Au1 Ca5 In4 (space group P4/mmm); DFT-r2SCAN; ε″ (interband, 3 eV): 7.3; ε″ (interband, 5 eV): 4.5
FrNiO2 (space group C2/m); r2SCAN+U; energy separation to the next valence band of the same spin: 0.06 eV
Cr1 Ir1 Mn2 (space group P4/mmm); DFT-r2SCAN; magnitude of the Mn quadrupole coupling constant: 31.5 MHz; highest pure quadrupole resonance frequency of manganese: 8.97 MHz
Ag3 As2 O8 Sc1 (space group C2/m); r2SCAN+SOC; spin-orbit-induced spin splitting in the valence band: 0.00 meV; spin-splitting coefficient αVB: 0.00 eV Å; magnitude of the conduction-band spin splitting: 0.00 meV; spin-splitting parameter α of the conduction band: 0.00 eV Å
Pt3 Si5 Sr2 (space group Ibam); DFT-r2SCAN; average Bader volume per Sr atom: 16.6 Å³; average Bader volume per Pt atom: 24.3 Å³; average Bader volume per Si atom: 15.0 Å³
zinc telluride (ZnTe) (space group Pmmn); r2SCAN+rVV10; energy above hull (E_hull): 108 meV per atom; atomization energy per atom: 2.52 eV atom⁻¹; ρ_calc: 5.35 g/cm³; ΔHf (incl. SOC): -0.417 eV atom⁻¹ [measured: ZnTe (F-43m): cohesive energy 2.25 eV per atom (298 K), density 5.636 g/cm³ (300 K), formation enthalpy -28.5 kcal/mol (298 K)]
Hf1 N3 Zr5 (space group Cmmm); DFT-r2SCAN; formation energy: -1.38 eV atom⁻¹
In1 Zn5 Zr6 (space group Immm); DFT-r2SCAN; absorption cross section per unit volume of a small sphere in water from 400 to 700 nm: 13 μm²/μm³; absorption cross section per unit volume of a small sphere in water from 700 to 1350 nm: 4.1 μm²/μm³